Computed values

PBEsol predicts that Ca1 I1 N1 Sr1 (space group P$\bar{3}$m1, No. 164) (-1.5% biaxial strain parallel to (0001)) has a lowest zone-center optical phonon frequency (negative if imaginary) of 48.98 cm^-1, an orientationally averaged electronic relative permittivity ε$_r$,∞ of 5.867, a static refractive index n(0) averaged over directions of 2.422 and a n$_e$ − n$_o$ of 0.011.

r2SCAN gives C1 Ge1 Ta2 (space group R3m, No. 160) a lowest zone-center optical phonon frequency (negative if imaginary) of 149.7 cm^-1.

optB88-vdW gives Co2 Nb1 Ti1 (space group Fm$\bar{3}$m, No. 225) a lowest zone-center optical phonon frequency (negative if imaginary) of 171.5 cm^-1.

PET-MAD-S 1.6 (machine-learned potential) gives Au1 Ba2 Mg1 (space group P4/mmm, No. 123) a lowest zone-center optical phonon frequency (negative if imaginary) of 56.02 cm^-1.